First-principles data

[OrbMol (a learned potential, on PBE0 structures)] insertion GaCl + H₃Si–SiH₂Cl → H₃Si–GaCl–SiH₂Cl: insertion barrier ΔE‡ = 154.29 kJ mol⁻¹, reaction energy ΔE = -21.80 kJ mol⁻¹, ΔEST of the inserting species = 137.38 kJ mol⁻¹
[MP2 (PySCF)] insertion In(CH₃) + H₃Si–SnH₃ → H₃Si–In(CH₃)–SnH₃: insertion barrier ΔE‡ = 80.61 kJ mol⁻¹, reaction energy ΔE = -63.63 kJ mol⁻¹, ΔEST of the inserting species = 200.55 kJ mol⁻¹
[MP2 (PySCF)] insertion InI + H₃SiH₂Si–GeH₃ → H₃SiH₂Si–InI–GeH₃: insertion barrier ΔE‡ = 164.45 kJ mol⁻¹, reaction energy ΔE = 2.43 kJ mol⁻¹, ΔEST of the inserting species = 302.70 kJ mol⁻¹
[HSE06 (PySCF)] insertion AlH + H₃Si–SnH₃ → H₃Si–AlH–SnH₃: insertion barrier ΔE‡ = -5.21 kJ mol⁻¹, reaction energy ΔE = -139.51 kJ mol⁻¹, ΔEST of the inserting species = 161.94 kJ mol⁻¹